Simulation summary

MgZn2O3 (space group P3m1) was studied in revTPSS, where its mean electron effective mass equals 0.19 electron masses.
Cs2AgBiIBr5 (space group I4mm) was studied in PBE+D3(BJ), where its mean electron effective mass equals 0.27 electron masses.
Within DFT (LDA), wurtzite MgO (space group P63mc) (+5.4% shear strain between [1-100] and [0001]) is found to have a mean electron effective mass of 0.34 electron masses.
Al4In3P5As2 (space group Cm, monoclinic) was studied in DFT (PBE), where its mean electron effective mass equals 0.11 electron masses.